Calculated properties

Calculations on TiTa<sub>2</sub>O<sub>7</sub> in C2/m, monoclinic with r²SCAN+U yield a modulus of rigidity (G) of 74 GPa and an elastic modulus of 196 GPa.
With r²SCAN+U, we obtain for ZnNi<sub>3</sub>O<sub>4</sub> in Pm-3m, cubic (temperature: 300) a four-phonon contribution to the total scattering rate of heat-carrying phonons at 300 K (BTE, r2SCAN+U) of 7.0 % and a MFP above which phonons contribute half of κ<sub>L</sub> at 300 K from the Boltzmann transport equation with r²SCAN+U of 271.1 nm.
With r²SCAN+rVV10, we obtain for Ca<sub>2</sub>PdV<sub>2</sub>O<sub>8</sub> in P2<sub>1</sub>/c, monoclinic a mean atomic volume of 14.0 Å³/atom.
With r2SCAN meta-GGA, we obtain for TiNiCu<sub>2</sub> in I4/mmm, tetragonal a mean atomic volume of 12.2 Å³/atom.
With r2SCAN meta-GGA, we obtain for the (10-1) surface of Sc<sub>2</sub>WC<sub>3</sub> in C2/m, monoclinic a specific surface energy of 1.39 J/m2.
Calculations on Tl2Sc2Te3Se in R-3m (gap: G0W0, wavelength: 365, period: 100, width: 30, height: 150) with r²SCAN with the gap of G₀W₀@r²SCAN, with independent particles yield a Re(ñ) of the film at 365 nm of 3.90 and a k (film, λ = 365 nm) of 1.23.
Calculations on Cs2BrCl5 in P21/m with r²SCAN+rVV10 yield a pressure coefficient of the mean refractive index of 54.36 10⁻³ per GPa, a highest AO figure of merit for longitudinal acoustic waves of 134.08 10⁻¹⁵ s³/kg and a largest Brillouin scattering figure of merit n⁷p²/ρv of 1572.9 10⁻⁹ m² s/kg.
With r2SCAN meta-GGA, we obtain for the (10-10) surface of Al<sub>2</sub>WN<sub>4</sub> in R-3, rhombohedral a specific surface energy of 1.81 J/m2.